PBEsol predicts that the band of the rock of SiH3 bonded to Si (mixed with the motion of the slab's own bonds; 4 modes per cell) at the reacting site after the step Si2H6(g) → SiH3* + SiH3* (at the two atoms of one dimer (bare Si and bare Si)) on otherwise hydrogen-saturated 2×1 silicon (001) surface (slab model with a cell area of 2.4 nm²) (remark: not checked against measurements; the product may have lower forms) has an infrared intensity (per cell, field normal to the surface) of 0.6 km/mol.